Computed values

trigonal VTiSiC3 in P3m1 was studied in DFT (PBEsol), where its lowest zone-center optical phonon frequency (negative if imaginary) equals 96.90 cm^-1.
monoclinic InGa2Sb3 in C2/m was studied in DFT (PBEsol) (remark: without LO-TO splitting), where its highest phonon wavenumber at q = 0 (without LO–TO splitting) equals 232 cm^-1.
monoclinic YAgO2 in P2/m was studied in DFT (PBEsol), where its formation energy per atom equals -2.20 eV per atom.
Cs2MgPbTe4 in I-42m was studied in HSE06 hybrid DFT, where its formation energy per atom equals -0.81 eV per atom.
hexagonal LuLiO2 in P6_3/mmc was studied in r2SCAN meta-GGA (remark: without LO-TO splitting), where its highest phonon wavenumber at q = 0 (without LO–TO splitting) equals 907 cm^-1.
rhombohedral Ba2AuCu in R3m (uniaxial ε_[1-100] = +2.4%, ε⊥ = 0) was studied in DFT (PBEsol) (remark: without LO-TO splitting), where its highest phonon wavenumber at q = 0 (without LO–TO splitting) equals 138 cm^-1.
Within HSE06 hybrid DFT, B1 scandium monosulfide (uniaxial ε_[110] = +3.6%, ε⊥ = 0) is found to have a mean density of states in a window of roughly ±0.2 eV centred on EF of 0.435 states/eV per atom, an average Fermi velocity of 8.635 10⁵ m/s, a strain energy of 12.25 meV/atom and a uniaxial stress (tension positive) of 5.846 GPa.
orthorhombic CaB2S4 in Cccm was studied in r2SCAN+rVV10, where its formation energy per atom equals -1.14 eV per atom.
cubic BaLa3Pd in Pm-3m was studied in TPSS, where its formation energy per atom equals -0.07 eV per atom.
tetragonal Ti2Pt2PbSi in P-4m2 was studied in HSE12s, where its calculated E_gap equals 1.09 eV.
Within DFT (PBEsol), Cu2ZnSnSeTe3 in Cm (+3% biaxial strain in the (001) plane) is found to have a mean density of states in a window of roughly ±0.2 eV centred on EF of 0.100 states/eV per atom, a strain energy of 8.785 meV/atom and a mean biaxial stress (tension positive) of 1.707 GPa.
Within DFT (PBEsol), rhombohedral SrIn2SnO6 in R3 (remark: without LO-TO splitting) is found to have a highest phonon wavenumber at q = 0 (without LO–TO splitting) of 614 cm^-1.
Within r2SCAN meta-GGA, tetragonal KAuTe2 in P4/mbm is found to have a calculated E_gap of 0.87 eV.
rhombohedral TaSi3Ge4 in R3m was studied in HSE06 hybrid DFT, where its formation energy per atom equals 0.35 eV per atom.
orthorhombic Ag4Al3 in Immm ((001)-plane biaxial strain: +1%) was studied in EAM (force field) (remark: doubtful: it relaxed to a cell whose proportions differ from the given one's by over 8%; without LO-TO splitting), where its highest phonon wavenumber at q = 0 (without LO–TO splitting) equals 251 cm^-1.
Within DFT-LDA, tetragonal Mo2RuNi in I4/mmm (remark: doubtful: it includes the strain energy of another functional's geometry) is found to have a relative total energy (P4/mmm phase taken as zero) of 12.46 meV/atom.